Calculated properties

Crystal & Space group & Functional & Remark & Result \\
\hline
NaHfO(AsO$_4$) & #15 & r2SCAN & - & closest As–O contact distance 1.69 Å; closest Hf–O contact distance 1.99 Å; closest Na–O contact distance 2.24 Å \\
SrCa$_3$Pd$_2$ & #12 & r2SCAN+rVV10 & metallic, and in good metals electrons carry most of the heat & bulk modulus divided by modulus of rigidity 2.02; longitudinal acoustic velocity 3.54 km s⁻¹; shear wave velocity 1.93 km s⁻¹; mean sound velocity v$_m$ 2.15 km s⁻¹; Debye temperature 203 K; minimum lattice thermal conductivity 0.41 W m⁻¹ K⁻¹ \\
Ca3Ce2HfN6 & C2/m & r2SCAN shifted to the HSE06 gap & - & calculated absorption onset relative to the band gap 0.00 eV; direct-transition absorption onset at α = 10 × 10⁴ cm⁻¹ 2.51 eV; direct-transition absorption coefficient α(589 nm) 0.00 per μm; maximum theoretical PV efficiency for a 0.5-micrometer-thick absorber (direct absorption only) 17.6 % \\
C$_{10}$H$_{12}$N$_2$O$_4$Zn & #13 & r2SCAN+rVV10 & - & band-gap shift per unit pressure -59.2 meV/GPa; calculated ∂E$_g$/∂(ln V) 1.07 eV; calculated change in the smallest direct energy gap per unit volumetric strain 2.00 eV; bulk modulus −V(∂P/∂V) 18.2 GPa \\
Hf$_4$Ni$_3$As$_8$ & #115 & r2SCAN & - & electronic DOS at the Fermi energy 0.26 per eV per atom \\
La$_2$Ni$_4$CuSb$_3$ & #115 & r2SCAN & - & density 8.17 g/cm3 \\
ZrF4 & I41/amd & r2SCAN & - & energy separation ΔE to the next valence band 0.19 eV \\
BiAsN & C2/m & r2SCAN+rVV10 & - & average QTAIM atomic volume of Bi 28.7 Å3; average QTAIM atomic volume of As 32.2 Å3; average QTAIM atomic volume of N 19.2 Å3 \\
Tl$_3$Zn$_2$MnF$_9$ & #164 & r2SCAN+U & - & Tl 6s PDOS per atom integrated over occupied states 1.9; Tl 6s-band center vs. VBM (occupied states) -2.73 eV; Tl 6p PDOS per atom integrated over occupied states 0.5; Tl 6p-band center vs. VBM (occupied states) -4.23 eV; Zn 3d PDOS per atom integrated over occupied states 10; Zn 3d-band center vs. VBM (occupied states) -4.62 eV \\
C$_{11}$H$_9$Cl$_2$N$_3$O & #2 & r2SCAN+rVV10 & - & closest C–H contact distance 1.08 Å; closest C–O contact distance 1.22 Å; closest C–N contact distance 1.33 Å; nearest-neighbour spacing d(C–C) 1.38 Å; closest C–Cl contact distance 1.72 Å \\
RbLiZn3O4 & Cm & r2SCAN shifted to the HSE06 gap & - & RI at 589 nm (19° from the c axis) 1.88; index of refraction for b-polarized light (589 nm) 1.90; 589 nm refractive index along an indicatrix axis inclined at 63° to a 1.92 \\
La$_2$AuO$_4$ & #64 & r2SCAN & - & ε$_1$ at 633 nm 3.8; optical dielectric constant (imaginary part, 633 nm) 2.1 \\
CaLa$_3$Ir$_2$ & #72 & r2SCAN & - & color coordinate L* 68; redness (a*) 9; CIELAB b* (+ yellow, − blue) -1; C*$_{ab}$ 9 \\
Sc$_2$Au$_2$Zn$_{15}$ & #166 & r2SCAN & - & reflectance at 450 nm 57 %; reflectance at 550 nm 54 %; reflectance at 633 nm 55 %; reflectance at 650 nm 55 % \\
Y$_2$W$_2$Si$_2$C & #12 & r2SCAN & - & closest W–C contact distance 2.01 Å; nearest-neighbour spacing d(Si–Si) 2.46 Å; closest Y–C contact distance 2.61 Å \\
Mn$_3$VSe$_8$ & #166 & r2SCAN+rVV10 & - & saturation magnetization 0.46 T; spin polarisation at the Fermi level 74 % \\
Sr$_2$InBi$_2$ & #36 & r2SCAN+rVV10 & - & second-order elastic constant C$_{11}$ 76.1 GPa; second-order elastic constant C$_{12}$ 23.8 GPa; second-order elastic constant C$_{13}$ 15.9 GPa; second-order elastic constant C$_{22}$ 59.5 GPa; second-order elastic constant C$_{23}$ 14.9 GPa; second-order elastic constant C$_{33}$ 33.3 GPa \\
NH$_4$Fe$_3$(SO$_4$)$_2$(OH)$_6$ & #5 & HSE06 & - & calculated minimum direct band gap 3.70 eV \\
Na$_3$Cr$_3$SnS$_8$ & #166 & r2SCAN & - & convex hull distance ΔE$_{hull}$ 3 meV per atom; cohesive energy 3.83 eV/atom; density 3.41 g/cm3; formation energy with SOC -1.124 eV/atom \\
Tl$_2$RuBr$_6$ & #12 & r2SCAN+rVV10 & - & cell volume per atom 29.1 Å³/atom \\
Nb2B3 & Cmcm & r2SCAN & - & average Nb Bader charge 1.26 e; average B Bader charge -0.84 e \\
UIBr$_2$ & #63 & r2SCAN+rVV10 shifted to the HSE06 gap & - & static index of refraction (electronic only) 2.23; ε$_∞$ 4.99; optical constant n at 589 nm 2.44; birefringence Δn at long wavelengths 0.258; birefringence Δn at 589 nm 0.581; direct-transition absorption onset at α = 1 × 10⁴ cm⁻¹ 1.71 eV \\
V$_3$AlH$_3$ & #223 & r2SCAN & - & electronic DOS at the Fermi energy 0.33 per eV per atom \\
TaNi$_{15}$Ge$_4$ & #123 & r2SCAN & - & small-sphere absorption in water over the 400–700 nm range 15 μm²/μm³; small-sphere absorption in water over the 700–1350 nm range 2.4 μm²/μm³ \\
ThCs$_{2}$Br$_{4}$Cl$_{2}$ & C2/m & r2SCAN+rVV10 & - & electric field gradient V$_{zz}$ at Cs -1.48 ×10²¹ V/m²; electric field gradient asymmetry η at the cesium nucleus 0.63; magnitude of the Cs quadrupole coupling constant 0.123 MHz; max. NQR freq. (Cs) 0.025 MHz; electric field gradient V$_{zz}$ at Th -15.0 ×10²¹ V/m²; electric field gradient asymmetry η at the thorium nucleus 0.41 \\
LiMoF$_4$ & #14 & r2SCAN+U & - & electron effective mass m* 2.20 m₀ \\
CaLaPt$_2$As$_2$ & #164 & r2SCAN & - & bulk modulus K 95 GPa \\
Sr2MgIr & R3m & r2SCAN+rVV10 & - & unscreened free-electron (Drude) plasma energy 3.62 eV; minimum Drude plasma frequency over polarization directions 3.52 eV; lowest plasmon frequency 5.80 eV; plasmonic quality factor −ε$_1$/ε$_2$ at 633 nm 0.32; percentage of solar radiation absorbed by an opaque slab 47 %; luminous transmittance T$_{lum}$ for a 10 nm thin film 41 % \\
La$_2$RuGa & #11 & r2SCAN & - & ρλ figure of merit along the worst transport axis 21.7 ×10⁻¹⁶ Ω m² \\
InMo3Se3 & P63/m & r2SCAN+rVV10 & - & ε$_1$ at 633 nm 26; optical dielectric constant (imaginary part, 633 nm) 9.3 \\
Pb$_2$TiGeO$_6$ & #99 & r2SCAN & - & energy separation ΔE to the next valence band 0.00 eV \\
SrRuIrGa$_2$ & #119 & r2SCAN & - & ΔE$_f$ -0.45 eV/atom \\